With HISS, we obtain for C on O's site next to interstitial H in monoclinic HfO2 [P21/c] (on the O site with 3 Hf neighbours at a mean 2.08 Å, net spin 0 μB at charge +1 and 1 μB at charge 0) (remark: it has rearranged away from the named sites; a lower electronic state was found; one charge is never the lowest (negative U); other motions may carry the capture; the carrier changes its orbital on the way; one vibration describes it poorly; the host also self-traps holes; from an extrapolated curve; such barriers missed their lab check, and real ones can be far lower) an activation barrier for capture of a hole at charge 0, Marcus model of 0.02 eV.
With HISS, we obtain for Ni_Ga in hexagonal gallium nitride (M_tot = 3 μ_B at q = 0, M_tot = 2 μ_B at q = -1) (remark: such barriers missed their lab check, and real ones can be far lower) a Marcus activation energy for electron capture by the defect in charge state 0 of 1.29 eV and an activation barrier for capture of a hole at charge -1, Marcus model of 0.45 eV.
With DFT-HSE06, we obtain for a vacancy of Zr in HfZrO4 [Pc] (net spin 0 μB at charge -2 and 1 μB at charge -3, in a metastable form at charge -3) (remark: a lower electronic state was found; one charge is never the lowest (negative U); one vibration describes it poorly; the host also self-traps holes; from an extrapolated curve; such barriers missed their lab check, and real ones can be far lower) an activation barrier for capture of a hole at charge -3, Marcus model of 0.14 eV.
With DFT-r2SCAN, we obtain for Ru on Zr's site in monoclinic ZrO2 [P21/c] (net spin 3 μB at charge +1 and 2 μB at charge 0) (remark: such barriers missed their lab check, and real ones can be far lower) a Marcus activation energy for electron capture by the defect in charge state +1 of 1.32 eV.